Simulation summary

Ga$_{2}$O$_{3}$ in the amorphous state, O atom (bonded to 4 Ga; 3.47 Å from the defect) at an O vacancy (charge 0; the missing O was bonded to 3 Ga; nearest metals Ga at 1.4 Å, Ga at 1.8 Å, Ga at 2.2 Å, Ga at 2.8 Å and Ga at 3.0 Å) by r2SCAN (remark: such values missed their lab check; a learned potential made the glass) → quadrupole coupling C_Q of ¹⁷O 2.38 MHz, field-gradient asymmetry η 0.62
amorphous indium gallium zinc oxide with an atomic ratio of In:Ga:Zn = 2:1:2, O atom (bonded to 2 In and 1 Zn; 2.82 Å from the defect) at interstitial H (charge -1; as a hydroxyl; nearest metals In at 2.6 Å, Zn at 2.6 Å, Zn at 2.6 Å, In at 2.7 Å and In at 2.8 Å) by HSE06 on r2SCAN geometries (remark: such values missed their lab check; a learned potential made the glass; it may ionize in a larger cell; metals trap two of the electrons, and in HSE06 such forms are almost never as stable as charge +1) → quadrupole coupling C_Q of ¹⁷O 5.53 MHz
a-In-Ga-O (cation ratio In:Ga = 1:5), O atom (bonded to 3 Ga; 2.95 Å from the defect) at an O vacancy (charge 0; the missing O was bonded to 3 Ga; nearest metals Ga at 1.4 Å, Ga at 1.8 Å, Ga at 2.2 Å, Ga at 3.4 Å and Ga at 3.4 Å) by r2SCAN (remark: such values missed their lab check; a learned potential made the glass) → quadrupole coupling C_Q of ¹⁷O 4.61 MHz, field-gradient asymmetry η 0.40
a-Ga-Zn-O (cation ratio Ga:Zn = 2:1), O atom (bonded to 2 Ga and 1 Zn; 2.55 Å from the defect) at an O vacancy holding two H (charge 0; as two H on metals; the missing O was bonded to 2 Ga and 1 Zn; nearest metals Ga at 2.0 Å, Zn at 2.0 Å, Ga at 2.3 Å, Ga at 3.2 Å and Ga at 3.2 Å) by r2SCAN (remark: such values missed their lab check; a learned potential made the glass) → quadrupole coupling C_Q of ¹⁷O -4.99 MHz, field-gradient asymmetry η 0.87